Calculated properties

Compound, Symmetry, System, Functional, Remark, Isotropic hyperfine parameter a for ²⁷Al [MHz], b(²⁷Al) = (A∥ − A_iso)/2 [MHz]
w-aluminum nitride, -, "Mg_Al-Mg_Al associate, charge 0, spin 1, about Cs symmetry, nucleus: Al with 4 N at 1.87 to 1.91 Å, 2.93 Å from the atom with the most spin", HSE06, the isotropic part lacks core polarization, -11.1, 0.54
α-alumina, #167, "H_i-Zn_Al associate, charge -1, spin 1/2, about C3 symmetry, nucleus: Al with 6 O at 1.86 to 1.98 Å, 2.79 Å from the atom with the most spin, mean of 6 alike", DD-PBE0 on HSE06 geometries, this charge is never the stable one; the isotropic part lacks core polarization, -3.06, 0.65